Calculated properties

hexagonal AlTa2C (P6_3/mmc), diffusion of interstitial magnesium; DFT (r2SCAN); m_Mg, lowest-energy state 0 μ_B; relaxation volume in the lowest-energy state 15.7 Å3; shortest Mg-Al distance in the lowest-energy state 2.82 Å; shortest Mg-Ta distance in the lowest-energy state 2.89 Å
an extra Mg atom in amorphous Cu50Zr50, relaxed from the largest voids, mean over sites; DFT (r2SCAN) (remark: a learned potential made the glass); magnetic moment on Mg at its relaxed site 0 μ_B; shortest interatomic distance from Mg after relaxation 2.50 Å